DFT results

According to PBE, Na4CoPd (Fmmm) has a magnetic moment per atom of 0.27 μB/atom. At the r²SCAN level, Ni5NaF12 (Cmmm) shows a magnetic moment per atom of 0.61 μB/atom. According to r²SCAN, MnFeCoNi (Pmm2) has a magnetic moment per atom of 2.08 μB/atom. Experimentally, MnFeCoNi (fcc, Fm-3m) has a saturation moment per atom of 0.19 μB (as-cast, not at 0 K). According to r²SCAN, BaLaNi2S6 (Fm-3m) (on the lattice of CaLaNi2S6) has a magnetic moment per atom of 0.00 μB/atom. At the RPBE level, trirutile-type lithium hexafluoromolybdate(IV) shows a magnetic moment per atom of 0.22 μB/atom. According to PBEsol, VHfO4 (Pc) (at 7.5 GPa) has a magnetic moment per atom of 0.17 μB/atom. According to rev-vdW-DF2, 2H-vanadium ditelluride has a magnetic moment per atom of 0.29 μB/atom. According to PBEsol, NiPtFe6 (P4/mmm) (+1.5% uniaxial strain along [110], other dimensions held) has a magnetic moment per atom of 2.14 μB/atom. At the r²SCAN level, Cr2Cd3Si4O14 (C2) shows a magnetic moment per atom of 0.26 μB/atom. At the SCAN level, cubic VSrO3 (-1.5% biaxial strain in the (110) plane) (remark: doubtful) shows a magnetic moment per atom of 0.20 μB/atom. At the PBEsol level, TiCoLu2O6 (Fm-3m) shows a magnetic moment per atom of 0.09 μB/atom. According to PBEsol, La2CoNi7Zn2 (P-6m2) has a magnetic moment per atom of 0.13 μB/atom. According to PBEsol, K2AuMnF6 (Fm-3m) has a magnetic moment per atom of 0.40 μB/atom. According to PBE, Ga2Mn3V3N2 (P-4m2) (-1% biaxial strain in the (110) plane) has a magnetic moment per atom of 0.38 μB/atom. According to PBEsol, Ni6CoMn (P4/mmm) (+0.8% biaxial strain in the (001) plane) has a magnetic moment per atom of 1.09 μB/atom. At the PBE level, V6Ga2Si3 (Ibam) shows a magnetic moment per atom of 0.00 μB/atom.